{"compound": "K2InBiI6 (potassium indium bismuth iodide)", "space_group": "R3", "method": "DFT (PBEsol)", "elastic constant C33 [GPa]": 14.38, "elastic constant C44 [GPa]": 7.27, "highest zone-centre vibration of the computed cell [cm⁻¹]": 106.9, "Poisson's ratio (Hill average)": 0.360, "longitudinal speed of sound in a polycrystal [km/s]": 2.120, "transverse speed of sound in a polycrystal [km/s]": 0.992}
{"compound": "BaAlSnH (barium aluminum tin hydride)", "space_group": "P3m1", "method": "DFT (PBEsol)", "elastic constant C33 [GPa]": 49.31, "elastic constant C44 [GPa]": 36.02, "Poisson's ratio (Hill average)": 0.190, "longitudinal speed of sound in a polycrystal [km/s]": 4.184, "transverse speed of sound in a polycrystal [km/s]": 2.588, "elastic Debye temperature [K]": 297.1}
{"compound": "TiNb2CN2", "space_group": "P3m1", "method": "HSE06 hybrid DFT", "elastic constant C33 [GPa]": 808.3, "elastic constant C44 [GPa]": 102.9, "largest spin moment on one atom [μB]": 0.383, "Poisson's ratio (Hill average)": 0.264, "longitudinal speed of sound in a polycrystal [km/s]": 8.599, "transverse speed of sound in a polycrystal [km/s]": 4.871}
{"compound": "Sc3AgZn3Si2", "space_group": "P-62m", "method": "DFT (PBEsol)", "elastic constant C33 [GPa]": 183.1, "elastic constant C44 [GPa]": 86.16, "Poisson's ratio (Hill average)": 0.239, "longitudinal speed of sound in a polycrystal [km/s]": 5.992, "transverse speed of sound in a polycrystal [km/s]": 3.507, "elastic Debye temperature [K]": 454.5}